Calculated properties

r²SCAN predicts that the (010) face of BaCs$_2$I$_4$ [C2/m, #12] (12.7 Å thick) has a theoretical direct band gap of 3.618 eV.
sX-LDA gives RbCO2 [Pbam] a theoretical direct band gap of 4.587 eV.